Relaxed structures from a DFT study of an O vacancy near the interface of GeO2 on Ge(001)

They can include metastable forms and reference structures, such as a clean host or a free molecule. Learned potentials proposed many of the starting structures, and made any amorphous part.

A reaction's end (Ge124H7O62, net moment 1 μB), relaxed in r2SCAN:
193
Lattice="11.3532 0 0 0 11.3532 0 0.4811 -0.3806 28.5721" pbc="T T T"
O 4.995 4.83 0.112
H 4.344 9.274 0.056
O 5.78 0.586 0.565
O 3.157 2.822 0.822
O 8.578 8.224 0.787
H 11.153 5.418 1.01
Ge 7.211 1.366 1.297
Ge 2.026 7.421 1.283
Ge 9.756 9.473 1.31
Ge 1.97 1.641 1.44
Ge 4.277 4.021 1.516
Ge 10.184 4.35 1.514
Ge 3.859 9.155 1.482
Ge 7.451 7.106 1.655
Ge 8.595 11.184 2.646
Ge 0.194 8.391 2.651
Ge 3.054 11.168 2.703
Ge 0.177 2.741 2.75
Ge 5.919 2.78 2.825
Ge 2.941 5.625 2.751
Ge 5.733 8.347 2.855
Ge 8.745 5.585 3.015
Ge 10.069 1.253 4.085
Ge 1.524 9.869 4.146
Ge 4.493 1.246 4.154
Ge 1.55 4.186 4.193
Ge 7.186 9.851 4.17
Ge 7.264 4.159 4.311
Ge 4.398 6.897 4.276
Ge 10.218 7.036 4.26
Ge 3.024 2.713 5.531
Ge 8.71 2.679 5.599
Ge 2.963 8.412 5.58
Ge 8.68 8.447 5.566
Ge 0.114 11.245 5.587
Ge 5.817 5.534 5.709
Ge 0.202 5.574 5.684
Ge 5.855 11.246 5.66
Ge 1.573 1.319 6.967
Ge 10.106 4.126 7.03
Ge 7.276 7.014 7.009
Ge 4.405 9.809 7.017
Ge 10.072 9.834 7.043
Ge 7.291 1.297 7.059
Ge 4.401 4.089 7.065
Ge 1.611 6.992 7.074
Ge 2.982 -0.105 8.397
Ge 0.186 2.72 8.439
Ge 8.674 5.569 8.411
Ge 0.15 8.399 8.449
Ge 5.846 8.405 8.442
Ge 8.685 -0.112 8.494
Ge 5.853 2.699 8.465
Ge 3.016 5.551 8.483
Ge 4.398 1.284 9.849
Ge 7.271 4.163 9.841
Ge 1.597 9.82 9.835
Ge 10.134 1.307 9.884
Ge 1.584 4.126 9.893
Ge 4.458 6.973 9.883
Ge 10.08 6.965 9.861
Ge 7.247 9.816 9.895
Ge 8.711 2.776 11.25
Ge 0.209 -0.138 11.276
Ge 5.781 -0.131 11.283
Ge 3.022 2.704 11.304
Ge 5.857 5.535 11.298
Ge 11.5 5.552 11.281
Ge 3.026 8.421 11.264
Ge 8.671 8.38 11.298
Ge 7.207 1.38 12.574
Ge 1.595 6.99 12.643
Ge 1.635 1.243 12.726
Ge 4.426 4.138 12.737
Ge 10.115 4.146 12.748
Ge 7.247 6.955 12.725
Ge 10.143 9.796 12.678
Ge 4.392 9.819 12.773
Ge 8.639 -0.049 13.877
Ge 5.851 2.704 14.144
Ge 11.58 2.671 14.094
Ge 2.969 5.581 14.093
Ge 5.793 8.349 14.147
Ge 0.244 8.374 14.13
Ge 8.694 5.591 14.162
Ge 3.005 -0.13 14.282
Ge 7.338 9.839 15.299
Ge 10.071 1.226 15.371
Ge 1.645 4.091 15.516
Ge 7.269 4.147 15.551
Ge 10.199 6.948 15.569
Ge 4.28 7.001 15.619
Ge 4.534 1.246 15.669
Ge 1.576 9.758 15.736
Ge 9.184 8.929 16.572
Ge 10.905 10.751 16.727
Ge 8.943 2.86 16.776
Ge 11.365 5.245 16.901
Ge 5.651 5.433 16.867
Ge 6.062 11.104 16.887
Ge 3.353 3.011 16.96
O 10.087 4.088 17.292
Ge 2.98 8.385 17.297
O 4.525 4.227 17.542
H 6.948 0.596 17.8
O 6.408 6.437 18.142
O 8.419 8.815 18.184
O 10.82 0.155 18.348
O 8.444 2.164 18.335
H 0.579 5.602 18.256
O 2.547 2.465 18.444
Ge 4.755 9.702 18.388
O 2.127 7.419 18.598
O 4.042 11.091 19.228
O 10.712 7.502 19.325
O 6.865 4.013 19.627
Ge 6.411 7.198 19.71
Ge 9.233 8.399 19.672
O 5.573 8.736 19.658
O 1.142 9.742 19.685
Ge 8.329 3.043 19.833
Ge 0.99 8.003 19.81
Ge 11.109 10.795 19.909
Ge 2.701 2.912 20.129
O 9.787 3.947 20.114
O 3.958 4.107 20.31
O 7.996 7.456 20.454
O 9.747 9.849 20.518
O 1.258 3.751 20.609
Ge 5.591 4.433 20.776
Ge 4.088 0.175 20.91
O 5.654 6.183 20.946
O 11.533 0.741 20.958
O 2.948 1.482 21.104
O 8.125 1.952 21.18
O 5.703 0.733 21.282
Ge 11.034 3.878 21.333
O 1.255 7.588 21.486
O 3.716 10.07 21.787
Ge 6.65 1.928 22.125
O 10.894 5.427 22.081
O 5.966 3.543 22.234
O 10.699 2.737 22.604
Ge 11.259 1.087 22.651
Ge 0.402 6.748 22.782
Ge 4.576 9.34 23.139
O 10.089 -0.041 23.226
O 3.405 2.866 23.611
O 10.4 7.59 23.562
O 1.309 0.977 23.689
O 7.635 6.546 23.674
Ge 6.034 7.344 23.712
O 7.047 1.508 23.752
O 1.653 6.294 23.924
H 3.925 3.558 24.041
O 4.65 6.202 23.965
O 5.102 10.79 24.009
O 3.222 8.655 24.052
Ge 6.592 0.067 24.624
Ge 2.104 2.249 24.593
Ge 9.192 6.766 24.567
Ge 3.154 6.978 24.55
O 7.957 10.323 24.598
Ge 9.55 -0.299 24.877
O 0.972 3.55 24.862
O 10.02 5.282 25.047
O 6.013 8.301 25.214
O 10.495 9.765 25.554
H 9.519 0.961 25.718
Ge 11.208 4.338 25.934
O 2.803 1.518 26.021
O 8.729 7.629 26.033
H 4.093 4.149 26.205
O 6.415 0.638 26.266
O 3.063 6.769 26.289
Ge 7.09 8.015 26.543
O 1.703 10.175 26.484
O 10.351 3.032 26.748
Ge 11.522 9.453 26.904
O 11.774 7.734 26.965
Ge 2.659 0.145 27.075
O 0.836 5.113 27.174
O 6.376 6.609 27.287
Ge 1.715 6.63 27.427
O 6.931 9.45 27.54
O 4.199 10.757 27.455
O 8.104 4.353 27.647
Ge 5.94 10.919 27.551
Ge 9.353 3.231 28.189
Ge 6.939 5.413 28.439
O 10.789 9.944 28.422
O 1.781 0.643 28.505
O 8.609 1.653 28.502

A reaction's end (Ge124H7O62, net moment 1 μB), relaxed in r2SCAN:
193
Lattice="11.3532 0 0 0 11.3532 0 0.4811 -0.3806 28.5721" pbc="T T T"
O 5.061 4.809 0.108
H 4.447 9.271 0.062
O 5.88 0.439 0.578
O 3.19 2.818 0.813
O 8.589 8.237 0.81
H 11.163 5.428 1.024
Ge 7.241 1.348 1.295
Ge 2.082 7.442 1.256
Ge 9.794 9.465 1.312
Ge 1.98 1.654 1.428
Ge 4.308 4.019 1.508
Ge 10.202 4.357 1.536
Ge 3.914 9.173 1.474
Ge 7.489 7.111 1.7
Ge 0.235 8.385 2.64
Ge 8.647 11.194 2.647
Ge 2.975 5.638 2.733
Ge 3.074 11.176 2.685
Ge 0.207 2.755 2.762
Ge 5.937 2.768 2.817
Ge 5.762 8.357 2.874
Ge 8.779 5.588 3.048
Ge 10.101 1.265 4.093
Ge 1.551 9.874 4.137
Ge 4.506 1.25 4.151
Ge 1.582 4.206 4.19
Ge 7.22 9.868 4.17
Ge 7.279 4.154 4.309
Ge 4.419 6.904 4.279
Ge 10.256 7.047 4.27
Ge 3.045 2.725 5.529
Ge 8.729 2.685 5.604
Ge 2.982 8.419 5.58
Ge 8.707 8.46 5.566
Ge 0.141 11.249 5.586
Ge 5.835 5.536 5.708
Ge 0.232 5.584 5.692
Ge 5.874 11.255 5.656
Ge 1.592 1.332 6.964
Ge 10.123 4.137 7.03
Ge 7.294 7.024 7.003
Ge 4.422 9.82 7.016
Ge 10.091 9.846 7.045
Ge 7.303 1.308 7.061
Ge 4.416 4.1 7.068
Ge 1.63 7.007 7.081
Ge 2.995 -0.092 8.396
Ge 0.2 2.729 8.438
Ge 8.688 5.582 8.409
Ge 5.861 8.414 8.438
Ge 8.696 -0.102 8.494
Ge 5.864 2.711 8.467
Ge 3.03 5.563 8.486
Ge 0.163 8.411 8.453
Ge 4.406 1.299 9.85
Ge 7.279 4.179 9.84
Ge 1.602 9.839 9.835
Ge 10.142 1.32 9.883
Ge 1.592 4.14 9.894
Ge 4.467 6.99 9.883
Ge 10.086 6.98 9.862
Ge 7.254 9.829 9.894
Ge 8.717 2.789 11.245
Ge 0.206 -0.127 11.282
Ge 5.786 -0.117 11.282
Ge 3.026 2.718 11.306
Ge 5.864 5.552 11.298
Ge 11.504 5.566 11.28
Ge 3.03 8.44 11.259
Ge 8.676 8.395 11.301
Ge 7.213 1.394 12.569
Ge 1.592 7.015 12.634
Ge 1.631 1.258 12.724
Ge 4.431 4.157 12.737
Ge 10.112 4.161 12.743
Ge 7.245 6.976 12.728
Ge 10.135 9.812 12.693
Ge 4.39 9.838 12.771
Ge 8.624 -0.034 13.896
Ge 5.862 2.722 14.137
Ge 11.57 2.683 14.089
Ge 2.966 5.61 14.079
Ge 0.239 8.386 14.137
Ge 5.788 8.373 14.148
Ge 8.688 5.605 14.158
Ge 2.996 -0.115 14.281
Ge 7.306 9.866 15.328
Ge 10.062 1.245 15.383
Ge 1.628 4.125 15.486
Ge 7.269 4.167 15.557
Ge 4.272 7.029 15.612
Ge 10.183 6.961 15.571
Ge 4.53 1.272 15.65
Ge 1.564 9.777 15.744
Ge 9.162 8.941 16.576
Ge 10.884 10.761 16.735
Ge 8.941 2.881 16.793
Ge 6.017 -0.219 16.922
Ge 3.347 3.051 16.901
Ge 11.355 5.257 16.898
Ge 5.64 5.462 16.856
O 10.117 4.07 17.334
Ge 2.969 8.405 17.3
O 4.488 4.275 17.532
H 6.917 0.632 17.814
O 6.409 6.477 18.111
H 0.6 5.626 18.234
O 8.403 8.831 18.191
O 8.407 2.165 18.332
O 10.762 0.144 18.363
O 2.543 2.455 18.363
Ge 4.703 9.742 18.438
O 2.108 7.426 18.588
O 10.683 7.483 19.308
O 3.923 11.054 19.331
O 6.68 3.927 19.556
Ge 6.372 7.217 19.695
Ge 9.202 8.372 19.674
O 5.548 8.765 19.675
O 1.097 9.735 19.669
Ge 8.176 3.024 19.828
Ge 0.957 7.995 19.794
Ge 11.056 10.772 19.918
Ge 2.561 2.97 20.029
O 9.571 3.996 20.174
O 3.789 4.171 20.328
O 1.051 3.762 20.359
O 7.962 7.425 20.438
O 9.716 9.808 20.542
Ge 5.453 4.458 20.712
O 5.551 6.191 20.855
Ge 3.881 0.254 20.977
O 11.458 0.715 20.974
O 2.758 1.579 21.053
O 7.956 1.929 21.171
Ge 10.923 3.88 21.269
O 5.501 0.77 21.393
O 1.223 7.589 21.472
O 10.854 5.424 22.025
Ge 6.498 1.979 22.143
O 3.377 10.358 22.068
O 5.872 3.625 22.204
O 10.714 2.754 22.581
Ge 11.221 1.087 22.663
Ge 11.722 6.723 22.75
Ge 4.443 9.465 23.188
O 10.017 0.008 23.263
O 3.449 2.783 23.596
O 10.364 7.521 23.558
O 1.258 0.95 23.717
H 3.685 3.709 23.744
O 4.485 5.918 23.742
O 7.748 6.062 23.707
O 6.899 1.579 23.774
O 1.621 6.229 23.866
O 3.216 8.55 24.07
O 5.024 10.706 24.34
Ge 6.124 6.006 24.487
Ge 3.152 6.857 24.461
Ge 2.127 2.205 24.573
Ge 9.217 6.605 24.555
O 7.885 10.394 24.636
Ge 6.527 0.147 24.692
Ge 9.509 -0.299 24.916
O 1.07 3.547 24.898
O 5.989 7.709 25.024
O 10.15 5.233 25.12
H 6.165 4.833 25.442
O 10.461 9.739 25.546
H 9.518 0.935 25.795
O 8.687 7.571 25.944
O 2.85 1.484 25.989
Ge 11.313 4.293 26.003
O 3.123 6.622 26.207
O 6.379 0.77 26.327
Ge 7.039 7.97 26.41
O 1.697 10.192 26.468
O 10.43 2.997 26.806
O 0.511 7.705 26.869
Ge 11.534 9.415 26.86
Ge 2.631 0.162 27.084
O 0.92 5.083 27.246
O 6.801 9.479 27.226
Ge 1.8 6.613 27.39
O 6.413 6.688 27.427
Ge 5.9 10.966 27.532
O 8.167 4.397 27.637
O 4.161 10.815 27.57
Ge 9.382 3.238 28.205
O 10.824 9.884 28.396
O 1.744 0.703 28.493
O 8.595 1.677 28.493
Ge 6.998 5.418 28.488

A reaction's end (Ge124H7O62, net moment 1 μB), relaxed in HSE06:
193
Lattice="11.3532 0 0 0 11.3532 0 0.4811 -0.3806 28.5721" pbc="T T T"
H 4.314 9.301 0.075
O 4.986 4.854 0.155
O 5.79 0.575 0.567
O 8.574 8.241 0.824
O 3.148 2.83 0.867
H 11.162 5.426 1.032
Ge 7.198 1.361 1.318
Ge 2.015 7.417 1.298
Ge 9.754 9.483 1.338
Ge 1.96 1.649 1.464
Ge 4.268 4.029 1.542
Ge 10.183 4.361 1.528
Ge 3.842 9.161 1.506
Ge 7.446 7.117 1.667
Ge 0.185 8.39 2.668
Ge 3.038 11.172 2.725
Ge 8.586 11.189 2.669
Ge 0.166 2.746 2.767
Ge 5.906 2.777 2.841
Ge 2.929 5.631 2.771
Ge 5.723 8.35 2.869
Ge 8.736 5.59 3.027
Ge 10.059 1.258 4.1
Ge 4.48 1.248 4.171
Ge 1.538 4.19 4.208
Ge 1.512 9.869 4.162
Ge 7.173 9.854 4.185
Ge 7.255 4.16 4.32
Ge 4.387 6.903 4.291
Ge 10.208 7.039 4.274
Ge 3.012 2.717 5.541
Ge 8.701 2.683 5.61
Ge 2.953 8.416 5.591
Ge 8.668 8.45 5.575
Ge 0.101 11.247 5.599
Ge 5.807 5.535 5.717
Ge 0.191 5.578 5.696
Ge 5.844 11.249 5.673
Ge 1.563 1.322 6.974
Ge 10.095 4.129 7.04
Ge 7.266 7.016 7.015
Ge 4.394 9.812 7.027
Ge 7.281 1.302 7.067
Ge 4.391 4.091 7.073
Ge 1.601 6.996 7.083
Ge 10.059 9.836 7.052
Ge 2.971 -0.101 8.402
Ge 0.176 2.722 8.444
Ge 8.664 5.574 8.416
Ge 5.837 8.407 8.445
Ge 8.673 -0.109 8.501
Ge 5.842 2.702 8.471
Ge 3.006 5.553 8.488
Ge 11.492 8.402 8.455
Ge 7.26 4.167 9.844
Ge 1.586 9.823 9.836
Ge 4.387 1.287 9.852
Ge 10.124 1.31 9.887
Ge 1.574 4.128 9.896
Ge 4.447 6.976 9.883
Ge 10.069 6.969 9.866
Ge 7.236 9.818 9.898
Ge 8.702 2.78 11.248
Ge 0.197 -0.135 11.277
Ge 5.77 -0.13 11.283
Ge 3.01 2.707 11.306
Ge 5.845 5.538 11.297
Ge 11.49 5.555 11.281
Ge 3.017 8.424 11.261
Ge 8.661 8.385 11.301
Ge 7.197 1.382 12.568
Ge 1.587 6.992 12.636
Ge 1.623 1.243 12.723
Ge 4.416 4.141 12.736
Ge 10.105 4.148 12.745
Ge 7.234 6.958 12.721
Ge 10.134 9.8 12.681
Ge 4.38 9.822 12.77
Ge 8.63 -0.042 13.876
Ge 5.842 2.703 14.134
Ge 11.57 2.673 14.089
Ge 2.958 5.585 14.09
Ge 0.238 8.377 14.121
Ge 5.781 8.352 14.141
Ge 8.681 5.592 14.152
Ge 2.992 -0.129 14.276
Ge 7.324 9.845 15.291
Ge 10.058 1.236 15.371
Ge 1.633 4.093 15.509
Ge 7.257 4.147 15.538
Ge 10.19 6.952 15.548
Ge 4.271 7.007 15.611
Ge 4.521 1.249 15.655
Ge 1.565 9.759 15.727
Ge 9.18 8.935 16.547
Ge 10.897 10.756 16.716
Ge 8.931 2.871 16.776
Ge 3.342 3.009 16.945
Ge 11.349 5.251 16.884
Ge 5.64 5.43 16.851
Ge 6.046 11.112 16.88
O 10.068 4.106 17.273
Ge 2.97 8.387 17.284
O 4.514 4.224 17.508
H 6.936 0.608 17.788
O 6.406 6.408 18.129
H 0.575 5.618 18.23
O 8.431 8.802 18.159
O 10.827 0.133 18.345
O 8.429 2.179 18.33
O 2.564 2.451 18.431
Ge 4.742 9.704 18.378
O 2.119 7.419 18.577
O 4.047 11.074 19.245
O 10.709 7.491 19.31
O 6.859 4.01 19.64
Ge 9.23 8.381 19.644
O 5.573 8.715 19.61
Ge 6.405 7.184 19.684
O 1.131 9.717 19.675
Ge 8.317 3.042 19.833
Ge 0.983 7.985 19.793
Ge 11.11 10.774 19.901
Ge 2.699 2.897 20.113
O 9.777 3.932 20.121
O 3.957 4.084 20.302
O 7.992 7.438 20.413
O 9.745 9.827 20.488
O 1.244 3.718 20.573
Ge 5.58 4.434 20.77
Ge 4.092 0.171 20.918
O 5.64 6.18 20.916
O 11.546 0.689 20.973
O 2.951 1.476 21.091
O 8.105 1.96 21.18
O 5.684 0.77 21.289
Ge 11.037 3.86 21.32
O 1.228 7.569 21.466
O 3.758 10.066 21.802
H 7.294 9.854 21.943
Ge 6.641 1.947 22.132
O 10.919 5.394 22.086
O 5.962 3.559 22.228
O 10.714 2.708 22.577
Ge 11.284 1.069 22.654
Ge 0.393 6.738 22.772
Ge 4.59 9.336 23.164
O 10.133 -0.057 23.259
O 10.385 7.557 23.553
O 1.331 1.003 23.688
O 3.397 2.909 23.657
O 7.618 6.552 23.659
Ge 6.015 7.332 23.715
O 7.027 1.526 23.757
O 1.651 6.315 23.907
O 4.631 6.202 23.968
O 5.126 10.777 24.028
H 3.905 3.618 24.064
O 3.234 8.656 24.073
Ge 6.596 0.09 24.636
Ge 2.095 2.27 24.614
Ge 9.169 6.752 24.557
Ge 3.143 6.982 24.555
O 7.967 10.366 24.621
Ge 9.566 -0.289 24.899
O 0.947 3.548 24.891
O 9.992 5.278 25.059
O 6.008 8.28 25.212
O 10.468 9.771 25.616
H 9.554 0.986 25.718
Ge 11.18 4.342 25.949
O 2.785 1.549 26.044
O 8.701 7.618 26.013
O 6.405 0.643 26.278
O 3.038 6.738 26.284
Ge 7.076 8.01 26.542
O 1.677 10.232 26.49
O 10.327 3.046 26.77
Ge 11.528 9.477 26.939
O 11.806 7.77 27.01
Ge 2.654 0.175 27.091
O 0.794 5.138 27.179
O 6.38 6.612 27.302
Ge 1.71 6.625 27.439
O 6.897 9.448 27.523
O 4.191 10.783 27.459
Ge 5.929 10.924 27.556
O 8.083 4.341 27.694
Ge 9.342 3.233 28.214
O 1.789 0.661 28.525
Ge 6.927 5.42 28.456
O 10.813 9.95 28.465
O 8.618 1.659 28.553

A reaction's end (Ge124H7O62, net moment 1 μB), relaxed in HSE06:
193
Lattice="11.3532 0 0 0 11.3532 0 0.4811 -0.3806 28.5721" pbc="T T T"
O 5.014 4.878 0.105
H 4.372 9.257 0.09
O 5.917 0.371 0.581
O 3.163 2.846 0.833
O 8.574 8.274 0.816
H 11.124 5.449 1.038
Ge 7.221 1.331 1.314
Ge 2.044 7.463 1.317
Ge 9.77 9.492 1.332
Ge 1.958 1.681 1.431
Ge 4.286 4.056 1.491
Ge 3.865 9.193 1.514
Ge 10.163 4.383 1.564
Ge 7.421 7.139 1.594
Ge 0.189 8.403 2.669
Ge 3.03 11.202 2.705
Ge 8.624 11.205 2.68
Ge 0.177 2.771 2.765
Ge 5.901 2.776 2.799
Ge 2.952 5.649 2.75
Ge 5.734 8.364 2.865
Ge 8.69 5.624 3.008
Ge 10.08 1.28 4.106
Ge 4.473 1.27 4.152
Ge 1.552 4.216 4.195
Ge 1.513 9.891 4.153
Ge 7.187 9.869 4.176
Ge 7.239 4.164 4.296
Ge 4.397 6.917 4.284
Ge 10.186 7.055 4.257
Ge 3.014 2.739 5.533
Ge 8.697 2.704 5.597
Ge 2.954 8.433 5.577
Ge 8.668 8.47 5.575
Ge 0.11 11.264 5.602
Ge 5.804 5.541 5.709
Ge 0.181 5.596 5.674
Ge 5.84 11.266 5.652
Ge 1.565 1.347 6.969
Ge 10.089 4.15 7.029
Ge 7.261 7.029 7.004
Ge 4.389 9.834 7.016
Ge 10.055 9.858 7.049
Ge 7.272 1.322 7.053
Ge 4.382 4.111 7.07
Ge 1.588 7.018 7.065
Ge 2.965 -0.08 8.398
Ge 0.169 2.742 8.435
Ge 8.658 5.593 8.411
Ge 5.829 8.424 8.432
Ge 11.483 8.421 8.449
Ge 8.661 -0.088 8.491
Ge 5.833 2.721 8.464
Ge 2.99 5.575 8.476
Ge 4.378 1.31 9.849
Ge 7.247 4.189 9.837
Ge 1.57 9.849 9.83
Ge 10.111 1.332 9.876
Ge 1.561 4.151 9.89
Ge 4.431 7.001 9.87
Ge 10.056 6.993 9.863
Ge 7.222 9.838 9.89
Ge 8.687 2.798 11.238
Ge 3.003 8.451 11.249
Ge 5.757 -0.109 11.279
Ge 11.525 -0.116 11.274
Ge 2.998 2.73 11.303
Ge 5.827 5.565 11.287
Ge 11.475 5.576 11.275
Ge 8.645 8.409 11.3
Ge 7.19 1.398 12.562
Ge 1.568 7.025 12.622
Ge 1.602 1.263 12.714
Ge 4.404 4.17 12.732
Ge 10.084 4.168 12.733
Ge 7.209 6.989 12.719
Ge 10.104 9.828 12.693
Ge 4.36 9.846 12.764
Ge 8.595 -0.021 13.907
Ge 5.84 2.727 14.121
Ge 11.542 2.69 14.076
Ge 2.94 5.625 14.072
Ge 8.655 5.611 14.137
Ge 5.758 8.387 14.147
Ge 11.569 8.399 14.117
Ge 2.963 -0.113 14.269
Ge 7.273 9.88 15.34
Ge 10.039 1.264 15.386
Ge 1.596 4.137 15.467
Ge 7.249 4.166 15.542
Ge 10.155 6.975 15.531
Ge 4.499 1.28 15.623
Ge 4.242 7.045 15.61
Ge 1.533 9.778 15.733
Ge 9.143 8.944 16.562
Ge 10.861 10.768 16.726
Ge 8.93 2.906 16.802
Ge 5.619 5.462 16.825
Ge 5.976 -0.193 16.925
Ge 3.318 3.056 16.866
Ge 11.324 5.283 16.867
O 10.081 4.119 17.327
Ge 2.932 8.412 17.302
O 4.472 4.269 17.478
H 6.877 0.668 17.811
O 6.41 6.439 18.093
H 0.59 5.687 18.183
O 8.425 8.767 18.181
O 8.43 2.189 18.346
O 2.541 2.443 18.33
O 10.773 0.12 18.363
Ge 4.659 9.759 18.437
O 2.09 7.434 18.594
O 10.679 7.449 19.392
O 3.885 11.028 19.381
O 6.675 3.917 19.533
O 5.527 8.741 19.617
Ge 6.36 7.209 19.651
Ge 9.198 8.352 19.682
O 1.069 9.703 19.69
Ge 8.172 3.036 19.84
Ge 0.958 7.971 19.83
Ge 11.048 10.757 19.919
Ge 2.535 2.984 19.982
O 9.532 4.031 20.247
O 1.006 3.741 20.285
O 3.762 4.189 20.252
O 7.925 7.44 20.436
O 9.691 9.809 20.516
Ge 5.423 4.434 20.653
O 5.542 6.169 20.808
Ge 3.853 0.281 21.004
O 11.487 0.679 20.977
O 2.773 1.634 21.04
O 7.923 1.932 21.162
Ge 10.934 3.89 21.273
O 5.483 0.756 21.415
O 1.268 7.57 21.497
Ge 6.476 1.98 22.142
O 5.823 3.608 22.142
O 10.969 5.399 22.084
O 3.329 10.437 22.134
H 5.472 8.837 22.401
O 10.753 2.738 22.557
Ge 11.274 1.083 22.656
Ge 0.479 6.697 22.809
Ge 4.416 9.568 23.21
O 10.085 0.01 23.282
O 3.492 2.786 23.637
O 1.315 0.973 23.692
Ge 6.275 6.669 23.666
O 10.483 7.469 23.651
O 6.881 1.612 23.778
H 3.882 3.612 23.941
O 1.768 6.229 23.887
O 7.876 5.92 23.985
O 4.652 5.923 24.056
O 3.32 8.548 24.096
O 5.047 10.777 24.314
Ge 2.183 2.181 24.602
Ge 3.252 6.88 24.575
O 7.933 10.465 24.644
Ge 6.553 0.179 24.704
Ge 9.36 6.589 24.702
O 6.211 8.058 24.793
Ge 9.559 -0.257 24.93
O 1.118 3.492 24.988
O 10.285 5.244 25.274
O 10.502 9.794 25.587
H 9.585 0.993 25.786
O 2.879 1.417 25.998
O 8.777 7.63 25.997
Ge 11.409 4.244 26.12
O 3.116 6.761 26.315
Ge 7.08 7.953 26.304
O 6.414 0.715 26.361
O 1.725 10.133 26.541
O 10.482 2.98 26.904
Ge 11.533 9.415 26.914
O 0.468 7.7 26.981
Ge 2.661 0.119 27.111
O 6.402 6.545 27.088
O 1.032 5.063 27.32
O 6.758 9.366 27.267
Ge 1.797 6.647 27.475
Ge 5.931 10.893 27.543
O 4.193 10.79 27.582
O 8.138 4.336 27.657
Ge 9.366 3.222 28.247
Ge 6.947 5.443 28.336
O 10.825 9.915 28.435
O 1.769 0.694 28.496
O 8.61 1.657 28.544
